Calculated properties

formula & symmetry & system & functional & remark & result \\
\hline
gas-phase reaction SiH(OMe)3 → Si(OMe)3 + H & - & - & a collision-limit estimate on r2SCAN-D4//PBE0-D3(BJ) & not checked against measurements & upper bound on log10(k∞/s⁻¹) at 200 °C -25.9; upper bound on log10(k∞/s⁻¹) at 300 °C -18.5; upper bound on log10(k∞/s⁻¹) at 400 °C -13.3 \\
polar orthorhombic Hf0.5Zr0.5O2 (space group 29) with cation-site Sc at 18.8% and compensating O vacancies on 4.69% of the O sublattice & - & stress-free, Hf13Zr13Sc6O61 SQS supercell, one configuration & r2SCAN+rVV10 & the polar phase is strongly distorted; a more distorted form of the stress-free polar phase is lower; linear only in small fields & mean static relative permittivity at constant strain 29.3; clamped static relative permittivity along a (long axis) 22.3; ε22^S (static) 25.7; low-frequency dielectric constant along [001], the polar axis, at constant strain 39.9 \\
a-SiO2 with a surface OH coverage of 4.1 per nm² & - & (1,3-cyclohexadiene)(p-cymene)ruthenium adsorbed on a full inhibitor layer of bis(dimethylamino)dimethylsilane (bound by SiMe2(NMe2)2 + H* → SiC4H12N* + C2H7N; 2.1 per nm²), A = 1.45 nm² per cell & HSE06-D3(BJ)//r2SCAN+rVV10 & not checked against measurements; one patch of a glass that a learned potential made; the slab has a lower form & molecular adsorption energy (negative if bound) -0.85 eV \\
freestanding (001)-oriented film of θ-phase Al2O3 (C2/m, 3 cation layers thick) & - & 11.8 x 2.9 x 5.6 Å reference cell for hkl, uncovered surfaces & one-shot HSE06 on r2SCAN+rVV10 orbitals and geometries & not checked against measurements & surface energy σ (mean of both faces) 1.92 J/m^2; energy relative to the bulk α (corundum, R-3c) phase 726.8 meV per cation; energy of the crystal that it was cut from relative to the bulk α (corundum, R-3c) phase 45.1 meV per cation \\
cyclo-C(CHCH2)CHCHCHCHCH_ads at the Mo(111) surface & - & - & optB88-vdW//rev-vdW-DF2 & the same calculation in rev-vdW-DF2 missed its lab check & adsorption energy ΔE_ads (exothermic negative) -2.96 eV; formation energy (reference species: CH4(g), H2(g)) 5.82 eV \\
isolated S⁰–Ir⁰ atom pair & - & lowest state found, referenced to the free atoms & scalar-relativistic r2SCAN & not checked against measurements & pair interaction energy at an interatomic distance of 0.3 Å 7221.5 eV; pair interaction energy at an interatomic distance of 0.35 Å 4842.2 eV; pair interaction energy at an interatomic distance of 0.4 Å 3355.9 eV; pair interaction energy at an interatomic distance of 0.45 Å 2370.9 eV; pair interaction energy at an interatomic distance of 0.5 Å 1707.1 eV; pair interaction energy at an interatomic distance of 0.6 Å 943.3 eV \\
the reaction 51/13 Al3Ta(s) + Ta(N(CH3)2)5(g) → 22/13 Al4C3(s) + 5 AlN(s) + 64/13 TaC(s) + 15 H2(g) & - & - & r2SCAN+rVV10//rev-vdW-DF2 & this method missed its lab check, putting depositions too far uphill & reaction energy (electronic) -13.82 eV; Gibbs free energy of reaction at 200 °C and 1 bar partial pressure of each gas -24.52 eV; Gibbs free energy of reaction at 300 °C and 1 bar partial pressure of each gas -26.04 eV; Gibbs free energy of reaction at 400 °C and 1 bar partial pressure of each gas -27.60 eV \\
MgCl2(10-14) slab & - & reaction Mg* + CH3CN(g) → Mg(CH3CN)* at a top Mg atom (originally bonded to 5 Cl), surface area of 1.56 nm² per cell & r2SCAN+rVV10 & not checked against measurements & reaction energy of the ligand's uptake -0.92 eV \\
rhombohedral KCu4Sb2 & R-3m & r²SCAN geometry & PBEsol & - & average Fermi velocity 8.08 ×10⁵ m/s \\
perovskite-structured CaZrO3 & - & coherently strained (110) film, biaxial ε∥ = 0%, P-1 symmetry & r2SCAN+rVV10 & not checked against measurements & normalised weight w_O at the valence band edge 0.96; normalised weight w_Zr at the conduction band edge 0.86; normalised weight w_O at the conduction band edge 0.08; normalised weight w_Ca at the conduction band edge 0.07 \\
Si–Si cleavage in SiH3-SiH3 (Si cluster model, etching species: HF, solvent: water) & - & plus 3 explicit H2O, etchant conc. 1 M, proceeding associatively & ωB97M-V/SMD//B3LYP-D4 & this method missed its lab check & Gibbs free energy of the reactant complex relative to the separated reactants at 25 °C 28.9 kJ mol⁻¹; free energy of the adduct intermediate relative to the isolated reactants at 25 °C 85.7 kJ mol⁻¹; TS2 free energy relative to the sum of the isolated reactants (Si-Si breaking, transfer of 2 H, T = 25 °C) 108.3 kJ mol⁻¹; ΔG(separated reactants → product complex) at 25 °C -65.5 kJ mol⁻¹ \\
diamond cubic Si & Fd-3m & As on Si's site next to interstitial C, net spin 1 μB at charge 0 and 0 μB at charge -1 & r²SCAN & it has rearranged away from the named sites; this method missed its lab check & (-/0) charge transition level above the VBM 0.57 eV; (-/0) charge transition level below the CBM 0.20 eV \\
rutile TiO2 with 1 In_Ti and 1 H_i per 8-f.u. cell & - & minimum-energy configuration among those examined, symmetry P1, at zero applied stress & PBEsol & not checked against measurements & lowest zone-centre optical mode frequency (25-atom cell, LO–TO splitting neglected) 67 cm⁻¹; maximum optical phonon frequency at Γ (25-atom cell, LO–TO splitting neglected) 3252 cm⁻¹ \\
polar orthorhombic (Pca21) HfO2 with Al on 3.12% of the cation sites and Ta on 3.12% of the cation sites & - & unstressed, one Hf30AlTaO64 SQS, uniform polarization inversion, SA-type oxygen displacement across the cation planes, Pbcm structure on the path & r²SCAN & the same calculation in r2SCAN+rVV10 missed its lab check; real films switch at far lower fields & Ec (intrinsic, max. path slope, forward) 16.9 MV/cm; intrinsic coercive field for backward switching, from the steepest slope of the energy path 16.6 MV/cm \\
the reaction Si2Cl6* → 2 SiCl3* on Si-terminated C54-TiSi2(111) & - & - & RPBE//rev-vdW-DF2 & only an estimate, as no saddle converged; the reactant is unbound in this method, so this means little & intrinsic activation energy of the surface step, from the adsorbed reactant 1.53 eV \\
substitutional Al on the Mo site in freestanding 2H-MoS2 monolayer & - & - & HSE06 & such sites, shapes and spins missed their lab check & N_↑ − N_↓ (q = -2) 1 μB; d_min(Al–S) in charge state -2 2.35 Å; Bader partial charge on the Al atom, cell charge -2 2.38 e \\